Simulation summary

Q: What does r²SCAN + one-dimensional multiphonon theory with HSE06 coupling give for substitutional Nb on the Ga site (Nb_Ga) in CuAu-type In0.5Ga0.5As (net spin 1 μB at charge +1 and 2 μB at charge 0) (remark: other routes probably dominate; such values missed their lab check badly, and real capture can be far faster)?
A: The direct multiphonon capture cross-section at 300 K (electron capture at charge +1) is 1.8e-22 cm².

Task: estimate the harmonic transition-state theory on RPBE//rev-vdW-DF2 result for the reaction Ta(NH2)F2* → TaF2* + NH2* on N-terminated ε-TaN(10-11).
Answer: log10 of the forward rate constant in s⁻¹ (200 °C) 7.1, log10 of the forward rate constant in s⁻¹ (300 °C) 8.1, log10 of the forward rate constant in s⁻¹ (400 °C) 8.8 and log10 of the backward rate constant in s⁻¹ (300 °C, per site at unit coverages) 5.8

Q: What does ωB97M-V//ωB97X-D3(BJ) give for dissociative ionization of gaseous BH3(CO) by electron impact to give BH3 + CO⁺ + 2 e⁻ (remark: not checked against measurements)?
A: The thermochemical threshold energy at 0 K is 15.27 eV.

Q: What does RPBE on r²SCAN geometries give for Si_Cu in a-Cu50Ta50 (mean over sites) (remark: not checked against measurements; a learned potential made the glass; only 2 sites gave a value; sites were chosen for an easy hop of the host's atom)?
A: The binding energy to a neighbouring Cu vacancy (positive if they attract) is 0.22 eV and the barrier to hop into a neighbouring Cu vacancy is 0.77 eV.

Q: What does harmonic transition-state theory on r²SCAN+rVV10//rev-vdW-DF2 give for splitting of CH3C(CH)NC(CH3)(O)O* into co-products CH3C(CH)N* and CH3C(O)O* on the (111) face of copper (remark: the same calculation in rev-vdW-DF2 missed its lab check on barriers)?
A: The log10 of the forward rate constant in s⁻¹ (200 °C) is 10.1, the log10 of the forward rate constant in s⁻¹ (300 °C) is 10.6, the log10 of the forward rate constant in s⁻¹ (400 °C) is 11.0 and the log10 of the backward rate constant in s⁻¹ (300 °C, per site at unit coverages) is 1.4.

Q: What does RPBE//r²SCAN+rVV10 give for the reaction O-H* + Sn(NMe2)4 → O-Sn(NMe2)3* + HNMe2 (first ligand exchange) on amorphous SiO2 with 4.1 OH per nm² (1.45 nm² cell) (remark: r2SCAN+rVV10 missed its lab check on barriers; no saddle was found; one patch of a glass that a learned potential made; the barrier from the intact adsorbed state is unknown)?
A: The overall barrier (largest rise from any state to a later one, desorption included) is 0.00 eV.

Q: What does RPBE on rev-vdW-DF2 geometries give for one Mg atom on a free-standing 1H-TaS2 sheet with an O impurity on one S site of the upper surface (remark: not checked against measurements)?
A: The barrier to pass through the sheet from where it lands (from above) is 3.40 eV and the barrier to pass through the sheet from where it lands (from below) is 3.17 eV.

Task: estimate the DFT-r2SCAN result for Ta (Im-3m) (under a constant hydrostatic tension of 2 GPa, in tension along [111], other stresses relaxed, stress and strain counted from the hydrostatic state) (remark: the structure may change to another form before the highest stress; past the first instability in r2SCAN).
Answer: distance between the Ta-Ta neighbours that the load stretches most (at 35% tensile strain) 3.875 Å, distance between the Ta-Ta neighbours that the load stretches most (at 37.5% tensile strain) 3.946 Å, distance between the Ta-Ta neighbours that the load stretches most (at 40% tensile strain) 4.018 Å and distance between the Ta-Ta neighbours that the load stretches most (at 42.5% tensile strain) 4.090 Å

Task: estimate the HSE06 (relaxed in HSE06) result for two H sitting in one O vacancy of amorphous In-Ga-Zn oxide having In:Ga:Zn = 3:1:2 (mean over sites) (remark: a learned potential made the glass; not checked against measurements; in r2SCAN it would probably ionise first at some sites; a larger cell would probably lower r2SCAN's barrier at some sites).
Answer: lowest single-hop barrier (charge 0, from two H on metals to one H on metal and a hydroxyl) 1.16 eV

Q: What does harmonic transition-state theory on optB88-vdW//rev-vdW-DF2 give for CH2CH* → C2H2* + H* on Mo(110) (remark: the same calculation in rev-vdW-DF2 missed its lab check on barriers; the saddle is mainly another motion than the bond's breaking)?
A: The log10 of the forward rate constant in s⁻¹ (200 °C) is 12.1, the log10 of the forward rate constant in s⁻¹ (300 °C) is 12.2, the log10 of the forward rate constant in s⁻¹ (400 °C) is 12.3 and the log10 of the backward rate constant in s⁻¹ (300 °C, per site at unit coverages) is 2.2.

Task: estimate the scalar-relativistic ωB97M-V result for an isolated pair of neutral Mn and Br atoms (lowest electronic state found, head-on collision, by centre-of-mass energy) (remark: not checked against measurements).
Answer: distance of closest approach (at 1 eV) 1.769 Å, distance of closest approach (at 3 eV) 1.683 Å, distance of closest approach (at 10 eV) 1.511 Å, distance of closest approach (at 30 eV) 1.293 Å, distance of closest approach (at 100 eV) 1.026 Å and distance of closest approach (at 300 eV) 0.796 Å

Q: What does PBEsol ΔSCF on r²SCAN geometries give for the vacancy-As pair (Vac_N–As_N) in wurtzite GaN (P63mc) (charge +3, atom: As with 4 Ga at 2.24 to 2.32 Å, part of the defect) (remark: such values missed their lab check)?
A: The core-level As 3d binding-energy shift (relative to As on Ga's site at charge +2) is -3.27 eV.

Task: estimate the scalar-relativistic r²SCAN result for an isolated system of one neutral selenium atom and one neutral xenon atom (lowest electronic state found, relative to the separate atoms) (remark: not checked against measurements).
Answer: interaction energy (1.3 Å apart) 71.33 eV, interaction energy (1.4 Å apart) 48.77 eV, interaction energy (1.5 Å apart) 33.06 eV, interaction energy (1.6 Å apart) 22.20 eV, interaction energy (1.8 Å apart) 9.682 eV and interaction energy (2 Å apart) 4.049 eV

Q: What does transition-state theory on r²SCAN+rVV10 give for the reaction RuCpEt(CO)2 → Ru(C5H5)Et(CO)* + CO (RuCpEt(CO)2 = dicarbonyl(cyclopentadienyl)(ethyl)ruthenium) on a-TiO2 with an OH site density of 4.1 sites/nm² (1.46 nm² cell, gas at 10 Pa) (remark: this method missed its lab check on sticking probabilities; one patch of a glass that a learned potential made; with estimated vibrations)?
A: The log10 of the prefactor of the reaction from the adsorbed state in s⁻¹ (250 °C) is 12.6 and the log10 of the rate constant of the reaction from the adsorbed state in s⁻¹ (250 °C) is -7.7.

Q: What does scalar-relativistic LDA give for an isolated system of one neutral barium atom and one neutral tantalum atom (lowest electronic state found, head-on collision, by centre-of-mass energy) (remark: not checked against measurements; lacks spin-orbit coupling, which matters here)?
A: The distance of closest approach (at 1 eV) is 2.042 Å, the distance of closest approach (at 3 eV) is 1.942 Å, the distance of closest approach (at 10 eV) is 1.766 Å, the distance of closest approach (at 30 eV) is 1.542 Å and the distance of closest approach (at 100 eV) is 1.262 Å.

Task: estimate the DFT-r2SCAN result for an N dangling bond (backed by two Si and one Al) near the interface of Si3N4 on the polar faces of Al0.25Ga0.75N (1.2 Å into the amorphous Si3N4 from interface 1, the metal face, (0001), of Al0.25Ga0.75N against Si3N4, total charge +1, reaction: N-H + H on an anion → bare N + H2) (remark: one path at one site in one model; an end point may not be fully relaxed; more than one step, with one saddle converged; a lower spin state wasn't relaxed; no saddle lies above both ends; not checked against measurements).
Answer: forward barrier 4.17 eV

Task: estimate the rev-vdW-DF2//r²SCAN+rVV10 result for the reaction O-H* + HfCl4 → O-HfCl3* + HCl at a full inhibitor layer of ethanol (bound by EtOH + OH* → C2H5O* + H2O; 5.4 per nm²) on a-Al2O3 with an OH site density of 7.2 sites/nm² (1.11 nm² cell) (remark: not checked against measurements; one patch of a glass that a learned potential made; the slab has a lower form).
Answer: transition-state energy (relative to the separated reactants) 0.35 eV, activation barrier (from the adsorbed state) 1.02 eV, shift of the transition-state energy by the inhibitor (inhibited less uninhibited surface, each at its best site) 1.67 eV, reaction energy (from the separated reactants to the adsorbed products) 0.31 eV and reaction energy (from the separated reactants to the separated products) 0.20 eV

Task: estimate the DFT-r2SCAN result for Zr5GeSb3 (P63/mcm) (r2SCAN structure).
Answer: mean Fermi velocity 3.94 ×10⁵ m/s

Task: estimate the r²SCAN-D4//ωB97X-D3(BJ) result for the homogeneous gas-phase protolytic reaction between TaBr5 and HCl producing TaBr4Cl and HBr (remark: the same calculation in ωB97M-V missed its lab check on transition metals' reaction enthalpies).
Answer: reaction enthalpy at 298 K -4.6 kJ/mol

Task: estimate the ωB97M-V without VV10//ωB97X-D3(BJ) result for gaseous CoOCl (name: chlorooxocobalt).
Answer: dipole moment 0.12 D

Q: What does r²SCAN+rVV10 give for bare TiN(100) following hydrogen adsorption, 8.4 × 10¹⁴ cm⁻² H added (0.71 nm² cell) (remark: a rebuilt layer, which a real surface needn't reach)?
A: The number of broken back bonds in the cell is 4.

Q: What does ωB97M-V/SMD//B3LYP-D4 give for the aqueous cleavage of the Ge-N bond of Ge(OH)3-NHGe(OH)3 (a cluster model of the oxidised surface of a nitride of Ge) by HF2⁻ (3 further explicit waters, etchant at 1 mol/L, associative path) (remark: this method missed its lab check; in ωB97M-V/SMD it lies below a neighboring minimum, so is no barrier from that side)?
A: The Gibbs energy of the first transition state relative to the separated reactants (Ge-F forms, 25 °C) is 17.5 kJ/mol.

Q: What does RPBE//r²SCAN+rVV10 give for the reaction SnH4(g) → SnH3* + H* (dissociative adsorption) at the two atoms of one dimer (bare Ge and bare Ge) on clean Si(001) 2×1 (2.36 nm² cell) (remark: r2SCAN+rVV10 missed its lab check on barriers)?
A: The activation barrier (from the adsorbed state) is 0.23 eV, the transition-state energy (relative to the separated reactants) is 0.13 eV and the reverse barrier is 1.36 eV.

Q: What does ωB97M-V//ωB97X-D3(BJ) give for the gas-phase dissociation MnMe(CO)⁺ → Mn(CO) + CH3⁺ (remark: not checked against measurements; a ligand is only loosely held, with no true bond)?
A: The dissociation energy at 0 K is 5.18 eV.